Calculated properties

According to ωB97M-V/C-PCM//B3LYP-D4, HF2⁻-mediated In–O bond scission in the In2O3 model cluster InCl2(H2O)-OIn(OH)2(H2O) in water (with 3 extra explicit water molecules and 1 M etchant, route where the new group first attaches to the metal) (remark: this method missed its lab check; the metal has fewer neighbors than in many solids, so may react far more easily than its film; the metal may hold too few waters; ωB97M-V's barriers on metals are below measured ones; forms with a further bridge, which can be much lower, were left out) has a Gibbs free energy barrier at 25 °C (largest rise from the reactants or any preceding minimum) of 47.6 kJ mol⁻¹ and a log10 of the reaction rate per bond in 1/s from the Eyring equation at 25 °C with 1 M etchant of 4.5.
At the r2SCAN level, Mg on Zn's site at the Zn core of the 30° Shockley partial in ZnS [F-43m] (Burgers vector 1/6⟨112⟩, line along ⟨110⟩, glide plane (111), core structure: glide set, unreconstructed, one defect per 15.2 Å of line) shows a nearest-neighbour distance of Mg in the bulk, charge state 0 of 2.42 Å, a Löwdin charge of Mg in the bulk, charge state 0 of 1.45 e and a relaxation volume in the bulk, charge state 0 of 5.9 Å³.
At the PBEsol on HSE06 geometries level, interstitial H (charge +1; 0.4 Å into the amorphous SiO2 from the interface; nearest its centre are H at 0.0 Å, Si at 1.5 Å and O at 2.4 Å) in a stack of SiO2-capped Si0.5Ge0.5(001) pseudomorphically strained to silicon (remark: atoms' shifts narrowly missed their lab check; one small model of the interface; the alloy is an ordered stand-in; includes a wider rearrangement of the stack) shows an initial-state O 1s binding energy shift due to the defect, for a single atom 3.7 Å from the defect centre of 0.22 eV.
According to HSE06 ΔSCF on r²SCAN+rVV10 geometries, a Hf atom (in C11H13Hf; bonded to 11 C, and to F of the surface) of reacted HfCp2Me2 (split into C11H13FHf (with F from the slab, with no bond to the surface) and CH3 (on Si)) on (0001) surface of β-Si3N4 with 6.0 F/nm² and 6.0 NH/nm² (at a coverage of 0.67/nm²) (remark: not checked against measurements; other products may be lower; less sure for a transition metal in a compound) has a core-level Hf 4f7/2 binding-energy shift (relative to Hf bonded to 12 C in gaseous HfCp2Me2) of 0.53 eV.
According to r2SCAN, a vacancy–H defect pair (V_O–H_i) in wurtzite BeO (charge +1, C3v symmetry, atom: the defect's H, with 4 Be as neighbours) (remark: the H fills the vacancy) has a single-atom spring constant k_max along the stiffest direction with all other atoms clamped of 4.38 eV/Å², an on-site IFC (intermediate axis, other atoms fixed) of 4.37 eV/Å², a lowest eigenvalue of the single-atom Hessian (all other atoms frozen) of 4.03 eV/Å² and a H − D isotopic difference in harmonic zero-point vibrational energy (ZPVE) of 57 meV.
According to ωB97X-D3(BJ), the transition state of the gas-phase protolysis Si(CH3)3(N(CH3)2) + HBr → SiBr(CH3)3 + HN(CH3)2 (reaction step 2 of 2 on the singlet potential energy surface) has a H–N separation for the bond created by the reaction of 1.02 Å and a Mayer bond order of the H–N bond formed in the reaction of 0.91.
According to PBEsol, perovskite SrTiO3 with 4 Ba for Sr and 4 Zr for Ti in 8 formula units (one quasi-random cell, stress-free, space group P1, pseudocubic axes a ≤ b ≤ c, single domain at 0 K and fixed strain) (remark: the same calculation in r2SCAN+rVV10 missed its lab check; the cell is polar, so this may be a frozen ferroelectric's response; omits the quantum motion that keeps real SrTiO3 non-polar) has an orientationally averaged static dielectric constant of 68.3, a static dielectric constant ε0 in the a direction of 73.4, an εb(0) of 73.0 and a zero-frequency relative permittivity for E ∥ c of 58.6.
According to ωB97X-D3(BJ), the homogeneous gas-phase protolytic reaction between Pt(OH)Cl(CO)2 and H2O producing Pt(OH)2(CO)2 and HCl has a length of the newly formed Pt–O bond in the first product of 1.94 Å, a Mayer bond order of the first product's new platinum–oxygen bond of 0.87, a Hirshfeld charge q(Pt) in the first product of 0.40 e, a distance between the newly bonded H and Cl atoms in the second product of 1.28 Å and a H-Cl Mayer BO (bond formed, product 2) of 0.99.
At the HISS level, a near-interface V_N–H defect in the HfO2/GaN(0001) stack (depth 1.5 Å in the GaN, Ga-polar (0001) face against HfO2, interface 1) (remark: one site in one model; a metastable level in HSE06; the passivant doesn't stay bonded at the defect; includes a wider rearrangement of the stack; its depth differs with its charge; the same calculation in HSE06 missed its lab check) shows a thermodynamic charge transition level ε(+4/+3) referenced to the GaN valence band maximum of 3.54 eV, a thermodynamic charge transition level ε(+3/+2) referenced to the GaN valence band maximum of 1.56 eV and a thermodynamic charge transition level ε(+2/+1) referenced to the GaN valence band maximum of 3.92 eV.
At the rev-vdW-DF2 level, an ordered monolayer of the amine C6H7N (R-NH2 → RNH2*, R = phenyl) on pristine Ir(111) (3.93 molecules per square nanometre, with 2 in the computational cell) (remark: this kind of calculation missed its lab check) shows a film thickness from the topmost atom of the uncoated substrate to the topmost atom of the monolayer, ignoring hydrogen of 5.2 Å.
According to LAK on r²SCAN geometries, GaP (F-43m) with a substitutional beryllium concentration of 1.5×10²¹ cm⁻³ (6.25% of the gallium sublattice) (periodic charge-neutral doping, pristine r2SCAN lattice constants, SOC not included) (remark: the same calculation in HSE06 missed its lab check) has a rigid-band m*_opt of the dopant-free host at matched hole concentration of 0.510 m_0 and a ħω_p (unscreened, undoped host in the RBA, equal hole density) of 2.04 eV.
At the LAK on r²SCAN geometries level, an In atom (bonded to 6 O and 1 H; to 7 O without the defect; 2.29 Å from the defect) at an O vacancy holding two H (charge 0; as two H on metals; the missing O was bonded to 1 In and 2 Ga; nearest metals Ga at 2.0 Å, Ga at 2.1 Å, In at 2.4 Å, In at 2.9 Å and Ga at 3.6 Å) in amorphous ternary oxide containing indium and gallium in a mole ratio of 2 to 1 (remark: such values missed their lab check, which had only other elements; a learned potential made the glass) shows a ¹¹⁵In C_Q of -190 MHz.